Calculated properties

Calculations on neutral antisite Bi on the Te sublattice (site 6 of 7) in Bi5SbSe2Te7 in P1 (supercell size: 30 atoms) with r²SCAN+D3(BJ) yield a mean outward shift of the defect site's first shell of neighbours of -0.011 Å and a largest shift of a host atom of 0.103 Å. Calculations on ordered Hf0.5Zr1.5N in P-3m1 with r²SCAN+SOC yield a density of states within about 0.4 eV of the Fermi level of 0.668 states/eV per atom. With DFT-r2SCAN, we obtain for HgZn5Se6 in R3 a lattice constant a of 7.029 Å and a lattice constant c of 20.00 Å. With rev-vdW-DF2, we obtain for SbSe2 in C2/m a formation energy of -0.22 eV per atom. Calculations on Nb4WGe3 in I4/mcm with DFT-HSE06 yield a density of states within about 0.4 eV of the Fermi level of 0.437 states/eV per atom. Calculations on Cl substituting for N (site 1 of 4) in ZrTi6N7 in I4/mmm (7.14% Cl) with HSE12s yield a density of states within about 0.4 eV of the Fermi level of 0.312 states/eV per atom. With r²SCAN+rVV10, we obtain for the Ba2AgCu (0 1 0) surface in P21/m (9.3 Å thick film) a surface energy of 0.60 J/m². Calculations on BaSb2O4 in C2/m with rev-vdW-DF2 yield a mean distance from Sb to its 4 nearest neighbours of 2.118 Å.